iridium adatom on the Si termination of MnP-type IrSi(011), without reconstruction, thermodynamically most stable termination / r2SCAN meta-GGA (remark: this method missed its lab check on pure metals' adatoms; the perfect crystal would probably distort at 0 K; a lower path may exist; uses lower magnetic states in which it wasn't relaxed; the crystal distorts easily, so it may depend on the cell; may not be converged with the cell's size) / effective diffusion barrier along [100], formation energy plus migration barrier, stoichiometric crystal at 300 °C: 2.90 eV
cubic NiSi2 in Fm-3m, Ni_i defect / RPBE (remark: the same calculation in r2SCAN missed its lab check on diffusion in compounds; which defect holds an off-stoichiometry is unsure) / sum of defect formation energy and migration barrier, stoichiometric crystal at 300 °C: 3.57 eV